Computed values

Calculations on a C atom (bonded to 2 F, and to 2 Si of the surface) of intact adsorbed CF2 on bare Si(100) in the p(2×2) buckled-dimer reconstruction (surface coverage 0.85 nm⁻²) with r2SCAN+rVV10 yield a C–F bond length of 1.36 angstrom, a shortest C–Si_surf bond distance of 1.95 angstrom, a C-Si bond length to surface (max) of 1.96 angstrom and a vertical offset Δz from the highest non-H atom of the pre-adsorption surface of 1.1 angstrom.
Calculations on a C atom (in C4F5; bonded to F and C, and to O of the surface) of reacted hexafluorobutadiene (split into F (on Ir) and C4F5 (on Ir and O)) on Ir(111), with a quarter layer of O in fcc hollows (2×2) (coverage 0.98 per nm²) with r2SCAN+rVV10 (remark: other products may be lower) yield a C–F bond length of 1.30 angstrom, a length of the C–C bond of 1.52 angstrom, a length of the C-O bond to the substrate of 1.22 angstrom and a vertical offset Δz from the highest non-H atom of the pre-adsorption surface of 1.4 angstrom.